Q: What does r²SCAN give for Ag3AsO3 (R3c) (-0.75% biaxial strain in the (0001) plane)?
A: The average electron effective mass is 0.96 m_e.

Task: estimate the GGA-PBEsol result for PtIr (No. 221).
Answer: volume per atom 14.9 Å^3/atom

Task: estimate the SevenNet-l3i5+D3(BJ) (machine-learned potential) result for Bi2Cd3S2Cl8 (No. 12).
Answer: volume per atom 26.2 Å^3/atom

Q: What does r²SCAN give for TiRaLi2Se4 (No. 121)?
A: The calculated bandgap is 1.98 eV.